DFT results

NaAgMoBr6 [P-31c]
functional: r2SCAN+U+rVV10
EFG tensor eigenvalue V_zz for Mo: 13.1 ×10²¹ V/m²
asymmetry parameter η of the Mo EFG tensor: 0.00
modulus of the molybdenum nuclear quadrupole coupling e²Qq/h: 6.99 MHz
maximum molybdenum nuclear quadrupole resonance (NQR) frequency: 2.10 MHz
EFG tensor eigenvalue V_zz for Br: 28.0 ×10²¹ V/m²
asymmetry parameter η of the Br EFG tensor: 0.29